DFT results

Ni2GeO4 in Fd-3m; the spin-polarised Bethe-Salpeter equation (on G0W0's levels from HSE06); lowest d–d excitation energy from the Bethe–Salpeter equation 0.94 eV
MgVO<sub>2</sub> in I4<sub>1</sub>/amd, tetragonal; the spin-polarised Bethe-Salpeter equation (on G0W0's levels from HSE06); lowest d–d excitation energy from the Bethe–Salpeter equation 1.44 eV
trirutile Cr<sub>2</sub>TeO<sub>6</sub>; the spin-polarised Bethe-Salpeter equation (on G0W0's levels from HSE06); lowest d–d excitation energy from the Bethe–Salpeter equation 1.96 eV